Computed values

Q: What does r²SCAN on HSE06 geometries give for interstitial C in alpha-Al2O3 [R-3c] (charge +1, spin 1/2, about C1 symmetry, nucleus: Al with 6 O at 1.82 to 2.11 Å, 2.77 Å from the atom with the most spin) (remark: this charge is never the stable one; the isotropic part lacks core polarization)?
A: The isotropic ²⁷Al hyperfine coupling a is 30.0 MHz and the axial ²⁷Al hyperfine coupling b (A∥ = a + 2b) is 1.86 MHz.